Computed values

According to DFT (PBEsol), Ru2Ni2CuAl5 in No. 10 (+2.4% [001] uniaxial strain) has a lattice constant a of 6.353 Å, a lattice constant b of 2.981 Å, a lattice constant c of 6.702 Å, a density of 6.787 g/cm³, a mean distance to the nearest neighbour of 2.521 Å and a shortest distance from Al to its first shell of neighbours of 2.484 Å.
According to DFT-LDA, ordered Ge0.75Si0.25 in No. 160 has a volume of 21.2 Å³ per atom.
At the DFT (PBEsol) level, K2TaNbO6 in R3m (at 6 GPa) (remark: doubtful) shows a hole mass (harmonic mean over directions) of 1.406 m_e.
At the r2SCAN meta-GGA level, ordered TaWGe0.5Si3.5 in No. 44 shows a volume of 14.1 Å³ per atom.